Simulation summary

crystal; symmetry; theory; result
La2SnTe; C2/c; r2SCAN+rVV10; compression modulus 52 GPa
Ga2AgPd2; P4/mbm; r²SCAN; "11 component of the elastic stiffness tensor in Voigt notation 188 GPa; 12 component of the elastic stiffness tensor in Voigt notation 110 GPa; 13 component of the elastic stiffness tensor in Voigt notation 120 GPa; 33 component of the elastic stiffness tensor in Voigt notation 195 GPa; 44 component of the elastic stiffness tensor in Voigt notation 56.2 GPa; 66 component of the elastic stiffness tensor in Voigt notation 38.2 GPa"